{"formula": "GaN", "case": "chromium incorporated on the gallium sublattice, q = -1, S = 2, approx. C3v", "xc": "r²SCAN on HSE06 geometries", "net spin magnetization summed over all Cr sites [electrons]": 3.54, "net spin magnetization summed over all Ga sites [electrons]": 0.19, "net spin magnetization summed over all N sites [electrons]": 0.27}
{"formula": "rutile (TiO₂)", "case": "chromium incorporated on the titanium sublattice, charge -1, spin 3/2, about D2h symmetry", "xc": "DD-PBE0 on HSE06 geometries", "net spin magnetization summed over all Cr sites [electrons]": 2.77, "net spin magnetization summed over all O sites [electrons]": 0.11, "net spin magnetization summed over all Ti sites [electrons]": 0.12}